DFT results

When Sr3Sc2TiO9 (#164) is calculated with MACE-MPA-0 (machine-learned potential), the lowest optical phonon at the zone centre (negative if imaginary) is -102.7 cm⁻¹.

We ran r²SCAN on a 2D slab of B2NP (in the unit cell of B2NAs) and found that its lowest optical phonon at the zone centre (negative if imaginary) is 216.5 cm⁻¹.

When K3AuS2 (#155) is calculated with MACE-MPA-0 (machine-learned potential), the lowest optical phonon at the zone centre (negative if imaginary) is 31.30 cm⁻¹.

We ran GGA-PBEsol on VMnIrRh (#47) (remark: doubtful) and found that its lowest optical phonon at the zone centre (negative if imaginary) is 128.4 cm⁻¹.

When ordered Cd0.25Hg0.75S0.5Te0.5 (#160) is calculated with GGA-PBEsol, the lowest optical phonon at the zone centre (negative if imaginary) is 17.92 cm⁻¹.

When Ta3Ni4 (#139) is calculated with GGA-PBEsol, the lowest optical phonon at the zone centre (negative if imaginary) is 78.30 cm⁻¹.

When InAlS3 (#161) (+1% (0001) biaxial strain) is calculated with GGA-PBEsol, the lowest optical phonon at the zone centre (negative if imaginary) is 84.39 cm⁻¹, the mean electronic relative permittivity is 8.378 and the long-wavelength refractive index (mean over directions) is 2.894.

When ZnGeN2 (#166) is calculated with PET-OMAD-S (machine-learned potential), the lowest optical phonon at the zone centre (negative if imaginary) is 95.55 cm⁻¹.

When In4BAs4Sb (R3m) is calculated with MACE-MPA-0 (machine-learned potential), the lowest optical phonon at the zone centre (negative if imaginary) is 28.26 cm⁻¹.

When ZnSn2Se3 (#139) is calculated with PET-OMat-S (machine-learned potential), the lowest optical phonon at the zone centre (negative if imaginary) is -104.6 cm⁻¹.

We ran PET-MAD-S 1.6 (machine-learned potential) on HgPb4SSe4 (#87) and found that its lowest optical phonon at the zone centre (negative if imaginary) is -27.89 cm⁻¹.

When MgCeNi2P2 (P-3m1) is calculated with SevenNet-l3i5 (machine-learned potential), the lowest optical phonon at the zone centre (negative if imaginary) is 83.71 cm⁻¹.

We ran r²SCAN on PdCu2Ag (P4/mmm) and found that its lowest optical phonon at the zone centre (negative if imaginary) is 119.0 cm⁻¹.

When Pd2In (#12) is calculated with HSE, the lowest optical phonon at the zone centre (negative if imaginary) is 85.71 cm⁻¹.

When TaZrAl4 (#216) is calculated with PET-OMAD-S (machine-learned potential), the lowest optical phonon at the zone centre (negative if imaginary) is 122.9 cm⁻¹.

When K5AgO2Te (#123) is calculated with HISS, the lowest optical phonon at the zone centre (negative if imaginary) is 67.96 cm⁻¹.

We ran HSE on HfMoCo2Si4 (#47) and found that its lowest optical phonon at the zone centre (negative if imaginary) is -82.73 cm⁻¹.

When Ni2AuIn4 (R-3m) is calculated with r²SCAN, the lowest optical phonon at the zone centre (negative if imaginary) is 72.73 cm⁻¹.

We ran MACE-MPA-0 (machine-learned potential) on Cd2SnSe3 (P-3m1) and found that its lowest optical phonon at the zone centre (negative if imaginary) is 33.36 cm⁻¹.

When Ag3CrH6 (#12) is calculated with PET-OMat-S (machine-learned potential) (remark: doubtful: it relaxed to a cell whose proportions differ from the given one's by over 8%), the lowest optical phonon at the zone centre (negative if imaginary) is -66.23 cm⁻¹.

When TiNbCo5Al (#25) is calculated with PET-OMat-S (machine-learned potential), the lowest optical phonon at the zone centre (negative if imaginary) is 134.6 cm⁻¹.

When PdAg2Sn4 (C2/m) is calculated with GGA-PBEsol, the lowest optical phonon at the zone centre (negative if imaginary) is 52.93 cm⁻¹.

When NaNCO (#160) (under 4 GPa) is calculated with LDA, the lowest optical phonon at the zone centre (negative if imaginary) is 166.7 cm⁻¹.

When Ni5Pd (P4/mmm) is calculated with GGA-PBEsol, the lowest optical phonon at the zone centre (negative if imaginary) is 100.7 cm⁻¹.

When CaMgAg2Al2 (#164) is calculated with SevenNet-0 (machine-learned potential) (remark: doubtful: it relaxed to a cell whose proportions differ from the given one's by over 8%), the lowest optical phonon at the zone centre (negative if imaginary) is 54.74 cm⁻¹.

We ran PET-OMAD-S+D3(BJ) (machine-learned potential) on ordered Cd0.6Mg0.4Se0.8Te0.2 (#160) and found that its lowest optical phonon at the zone centre (negative if imaginary) is 19.83 cm⁻¹.

When Ga3Al2PSb4 (R3m) is calculated with MACE-MPA-0 (machine-learned potential), the lowest optical phonon at the zone centre (negative if imaginary) is 34.41 cm⁻¹.

When MgSnF6 (#225) is calculated with MACE-MPA-0 (machine-learned potential), the lowest optical phonon at the zone centre (negative if imaginary) is -37.76 cm⁻¹.

We ran SevenNet-l3i5 (machine-learned potential) on La4AlSbSe2 (#10) and found that its lowest optical phonon at the zone centre (negative if imaginary) is 57.47 cm⁻¹.

We ran PET-OMat-S (machine-learned potential) on HfTaSiGe (#11) and found that its lowest optical phonon at the zone centre (negative if imaginary) is 86.81 cm⁻¹.

When Pt3Cu4Sn (#12) is calculated with PET-OMat-S (machine-learned potential), the lowest optical phonon at the zone centre (negative if imaginary) is 61.89 cm⁻¹.

We ran rVV10 on C10H10Cl4N2Pt (#12) (under 3 GPa) and found that its lowest optical phonon at the zone centre (negative if imaginary) is 61.85 cm⁻¹.